solid Hg(S2CNMe2)2 (molecular crystal, space group C2/c, 2 formula units per primitive cell) was studied in rev-vdW-DF2, where its average Hg–S bond length equals 2.422 angstrom, its intermolecular d_min(S···H) equals 2.69 angstrom, its intermolecular d_min(S···C) equals 3.43 angstrom, its minimum intermolecular S–S distance equals 3.65 angstrom and its intermolecular d_min(Hg···S) equals 3.31 angstrom.